Task: estimate the PBE0-D3(BJ)//ωB97X-D3(BJ) (ωB97X-V for some structures) result for the pre-reaction complex of the gas-phase ligand exchange WH$_3$(O)Cl + BH$_3$ → WH$_4$(O) + BH$_2$Cl (singlet) (remark: not checked against measurements).
Answer: ΔH(298 K) relative to separated reactants -144.9 kJ/mol

Task: estimate the PW6B95-D3(BJ)//ωB97X-D3(BJ) result for the reactant complex of the gas-phase ligand exchange Ru(CH3)Cp(CO)2 + Al(CH3)3 → Ru(CH3)2(CO)2 + Al(CH3)2Cp (singlet) (remark: not checked against measurements).
Answer: ΔH(298 K) relative to separated reactants -36.4 kJ/mol

Task: estimate the PBE0-D3(BJ)//ωB97X-D3(BJ) result for the product complex of the gas-phase ligand exchange TaI5 + Al(N(CH3)2)3 → Ta(N(CH3)2)I4 + Al(N(CH3)2)2I (singlet) (remark: not checked against measurements).
Answer: ΔH(298 K) relative to separated reactants -139.4 kJ/mol

Task: estimate the ωB97M-V//ωB97X-D3(BJ) result for the pre-reaction complex of the gas-phase protolysis In(CH$_3$O)$_2$(CH$_3$) + CH$_3$OH → In(CH$_3$O)$_3$ + CH$_4$ (singlet) (remark: not checked against measurements).
Answer: ΔH(298 K) relative to separated reactants -74.4 kJ/mol

Task: estimate the r2SCAN-D4//ωB97X-D3(BJ) result for the reactant complex of the gas-phase abstraction Co(Me-amd)2 + OH → Co(CH3NC(CH2)NCH3)(Me-amd) + H2O (quintet; Me-amd: N,N'-dimethylacetamidinate) (remark: not checked against measurements).
Answer: ΔH(298 K) relative to separated reactants -221.8 kJ/mol

Task: estimate the r2SCAN-D4//ωB97X-D3(BJ) result for the intermediate complex on the reactant side of the transition state for the gas-phase insertion RhH(CO)$_4$ + SiHCl → Rh(SiH$_2$Cl)(CO)$_4$ (singlet) (remark: not checked against measurements).
Answer: ΔH(298 K) relative to separated reactants -39.2 kJ/mol

Task: estimate the r2SCAN-D4//ωB97X-D3(BJ) result for an intermediate of the gas-phase ligand exchange MoCp2Cl2 + AlH3 → MoHCpCl2 + AlH2Cp (singlet, with both the old and the new bonds) (remark: not checked against measurements).
Answer: ΔH(298 K) relative to separated reactants -22.2 kJ/mol

Task: estimate the PBE0-D3(BJ)//ωB97X-D3(BJ) result for the pre-reaction complex of the gas-phase ligand exchange VCl$_4$ + Zn(C$_2$H$_5$)$_2$ → V(C$_2$H$_5$)Cl$_3$ + Zn(C$_2$H$_5$)Cl (doublet) (remark: not checked against measurements).
Answer: ΔH(298 K) relative to separated reactants -18.3 kJ/mol